Simulation summary

[CHGNet 0.3.0 (machine-learned potential)] ordered Ta2Mo0.5W0.5Co [P4/mmm, tetragonal], under biaxial strain of +1.5% in the (110) plane: energy relative to the unstrained structure = 2.649 meV per atom, average in-plane stress (tensile positive) = 1.780 GPa
[PET-OMat-S (machine-learned potential)] La3TiAl2O9 [P4/mmm], +2% biaxial strain in the (001) plane: energy relative to the unstrained structure = 9.420 meV per atom, average in-plane stress (tensile positive) = 6.280 GPa
[PBE] ordered NiGe0.25Si0.75 [Pm, monoclinic], under biaxial strain of +3% in the (001) plane (remark: doubtful): energy relative to the unstrained structure = 18.26 meV per atom
[PET-OMAD-S (machine-learned potential)] magnesium gallium vanadium phosphide (Mg2GaVP4) [I-4, tetragonal], under biaxial strain of +2% in the (100) plane: energy relative to the unstrained structure = 3.450 meV per atom, average in-plane stress (tensile positive) = 1.260 GPa
[PBE+D3(BJ)] InGaSeTe [R3m], +1.2% biaxial strain in the (0001) plane: energy relative to the unstrained structure = 1.933 meV per atom, average in-plane stress (tensile positive) = 0.903 GPa
[Stillinger-Weber (force field)] wurtzite CdS [P63mc, hexagonal], under biaxial strain of -2.4% in the (0001) plane, other dimensions fixed: energy relative to the unstrained structure = 14.22 meV per atom, average in-plane stress (tensile positive) = -3.997 GPa
[CHGNet 0.3.0 (machine-learned potential)] Y3TaO7 [C2221], +2% uniaxial strain along [010], other dimensions held: energy relative to the unstrained structure = 3.944 meV per atom, uniaxial stress (+ tensile, − compressive) = 4.541 GPa
[PBE] intermetallic SrAgBi [P63/mmc, hexagonal], [11-20], [0001] shear strain component = +3.38%: energy relative to the unstrained structure = 1.946 meV per atom, shear stress = 0.600 GPa
[MACE-MPA-0+D3(BJ) (machine-learned potential)] mixed-valence perovskite CsAuCl3, uniaxial strain ∥ [001]: +2.4%, transverse dimensions constant: energy relative to the unstrained structure = 2.043 meV per atom, uniaxial stress (+ tensile, − compressive) = 0.855 GPa
[rev-vdW-DF2] lithium gold tantalum chloride (LiAuTaCl6) [R3, rhombohedral], uniaxial strain ∥ [1-100]: -3%, transverse dimensions constant: energy relative to the unstrained structure = 3.073 meV per atom, uniaxial stress (+ tensile, − compressive) = -1.303 GPa
[LDA] S5 Se1 Sn3 [P3m1, trigonal], under biaxial strain of -1.5% in the (0001) plane: energy relative to the unstrained structure = 4.750 meV per atom, average in-plane stress (tensile positive) = -2.376 GPa
[PBE] zinc vanadium oxide (ZnV2O6) [C2/m, monoclinic], under biaxial strain of +2.4% in the (100) plane, other dimensions fixed (remark: doubtful: this method may have relaxed the cell to another structure than the given one): energy relative to the unstrained structure = 9.534 meV per atom, average in-plane stress (tensile positive) = 5.070 GPa